{"compound": "Sc₄Ta₃NbO₁₆ (scandium tantalum niobium oxide)", "space_group": "C2, No. 5", "method": "r²SCAN", "volume [Å³ per atom]": 11.7}